formula, symmetry, case, theory, remark, result, measured
IrSnS4, P2/m, "sheet, 1 layer", r2SCAN+D3(BJ), -, average nearest-neighbor distance ⟨dNN⟩ 2.391 Å; thickness between the outermost atoms 2.768 Å; a-axis lattice constant 3.567 Å; lattice constant b 6.265 Å, -
calcium magnesium nickel antimonide (Ca2MgNi4Sb3), P-4m2, "indium substitutional on magnesium, substitution level 1/4", BEEF-vdW, -, DOS within ~0.4 eV of EF 0.571 states/eV per atom, -
ordered In0.875Al0.125As, R3m, "neutral indium vacancy (site 5 of 7), 48-atom supercell, referenced to the pure elements", HSE06 hybrid DFT, doubtful: it includes the strain energy of another functional's geometry, E_f 4.29 eV, -
Si-III, -, "substitutional cadmium, substitution level 1/64", GFN1-xTB (tight binding), -, calculated HOMO-LUMO energy gap ΔEHL 0.000 eV, -
Ir-In compound IrIn2, Fm-3m, -, DFT-LDA, -, DOS within ~0.4 eV of EF 0.469 states/eV per atom; modulus of rigidity (Hill average) 33.20 GPa; Young's modulus E in the Hill approximation 91.89 GPa; elastic stiffness coefficient c11 174.9 GPa; elastic stiffness coefficient c12 110.4 GPa; elastic stiffness coefficient c44 33.83 GPa, -
Mg-Cu-Zn compound MgCu2Zn4, R-3m, "(0001) slab, 18.5 Å thin film", mBEEF, doubtful: it includes the strain energy of another functional's geometry, E_surf 1.02 J/m2, -
La3NOS2, C2/m, "(110) surface, 7.8 Å film", HSE06 hybrid DFT, -, valence band maximum below the vacuum level 4.38 eV, -
ScRh2Pt2In3, Cm, -, HSEsol, -, calculated energy band gap 0.00 eV, -
silver tin antimonide (Ag4SnSb), P4/mmm, -, HSE06 hybrid DFT, -, calculated energy band gap 0.00 eV, -
rock-salt MgSe, Fm-3m, -, HSE06 hybrid DFT, -, a-axis lattice constant 5.466 Å, "a = 5.45 Å (rock-salt, 298 K)"
Ga2Al4AsSb5, P3m1, "lead substitutional on aluminum (site 2 of 4), substitution level 1/16", PBEsol+D3(BJ), doubtful: it includes the strain energy of another functional's geometry, energy of substitution 1.26 eV, -
MoBr2Cl2, C2/m, -, r2SCAN+rVV10, -, magnetization M 0.20 μ_B/atom, -
Cd2HgSe2Te(11-20) surface, P3m1, 4.4 Å thin film, r2SCAN+D3(BJ), -, valence band maximum below the vacuum level 5.64 eV, -
Rb2LiCrI6, P-3m1, "(10-10) surface, 13.6 Å film", GGA-PBEsol, -, magnetization M 0.30 μ_B/atom, -
BaCaZn2Sn2, P-3m1, "(11-20) surface, 9.3 Å film", PET-MAD-S 1.6 (machine-learned potential), -, E_surf 0.75 J/m2, -
A15 V3Ge, Pm-3n, "tin substitutional on vanadium, substitution level 1/24", r2SCAN meta-GGA, -, DOS within ~0.4 eV of EF 0.892 states/eV per atom, -
Sc-Ni compound ScNi5, P6/mmm, -, r2SCAN meta-GGA, -, formation energy -0.27 eV per atom, -
Ga3BN3P(11-20) surface, P3m1, 6.4 Å thin film, r2SCAN meta-GGA, -, electron affinity 3.87 eV, -
Mg-La-Pd compound Mg2LaPd, Cmcm, "(001) slab, 12.4 Å thin film", optB88-vdW, -, DOS within ~0.2 eV of EF 0.498 states/eV per atom, -
In2Ga3PSb4, Cm, "neutral In vacancy (site 1 of 2), 30-atom cell", r2SCAN meta-GGA, -, average outward displacement of the defect's nearest neighbors -0.481 Å; largest displacement of a host atom 0.556 Å, -
V5Si, Cmmm, -, MACE-MPA-0 (machine-learned potential), -, modulus of rigidity (Hill average) 60.73 GPa; Young's modulus E in the Hill approximation 163.9 GPa; Hill-averaged Poisson ratio 0.350; aggregate compressional wave velocity VP 6.590 km/s; transverse elastic wave velocity in the polycrystal 3.168 km/s; Debye temperature from elastic constants 451.7 K, -
Ca-Ir-Ga compound Ca3Ir2Ga, R-3c, "neutral iridium vacancy, 24-atom supercell, referenced to the pure elements", DFT-LDA, doubtful: it includes the strain energy of another functional's geometry, E_f 1.18 eV, -
Mg-Au-Ag-Al compound MgAu2AgAl2, P-3m1, "(10-10) slab, 15.5 Å thin film", r2SCAN meta-GGA, -, E_surf 1.23 J/m2, -
CuIn3, P21/m, "(010) surface, 7.9 Å film", HSEsol, doubtful, DOS within ~0.2 eV of EF 0.390 states/eV per atom, -
CuIn2AsTe2, I-4m2, -, GGA-PBEsol, -, calculated energy band gap 0.00 eV, -
Ca-Ni-Cu compound Ca2NiCu, R3m, "(11-20) slab, 6.1 Å thin film", r2SCAN meta-GGA, -, DOS within ~0.2 eV of EF 0.700 states/eV per atom, -
Ca-Sn compound CaSn2, R-3m, -, GGA-PBEsol, -, DOS within ~0.4 eV of EF 0.221 states/eV per atom, -
indium aluminum arsenide (InAl5As6), C2, -, GGA-PBEsol, -, formation energy -0.39 eV per atom, -
rubidium strontium chromium oxide (Rb2SrCr2O8), R-3m, -, GGA-PBEsol, -, elastic stiffness coefficient c44 18.28 GPa; highest zone-center phonon frequency of the computed cell 965.1 cm⁻¹; Hill-averaged Poisson ratio 0.333; aggregate compressional wave velocity VP 3.871 km/s; transverse elastic wave velocity in the polycrystal 1.936 km/s; Debye temperature from elastic constants 258.2 K, -
VNiGe, P21/m, "(010) surface, 10.1 Å film", r2SCAN meta-GGA, -, DOS within ~0.2 eV of EF 0.748 states/eV per atom, -
Fe3InSn2, Cmmm, -, GGA-PBEsol, not the ground state, DOS within ~0.4 eV of EF 0.677 states/eV per atom; spin polarisation in the vicinity of the Fermi level -42.92 %; modulus of rigidity (Hill average) 68.48 GPa; Young's modulus E in the Hill approximation 172.7 GPa; elastic stiffness coefficient c11 224.0 GPa; elastic stiffness coefficient c12 93.92 GPa, -
calcium iron cobalt carbide (CaFeCoC2), I-4m2, -, GGA-PBEsol, -, elastic stiffness coefficient c33 185.6 GPa; elastic stiffness coefficient c44 42.14 GPa; Hill-averaged Poisson ratio 0.252, -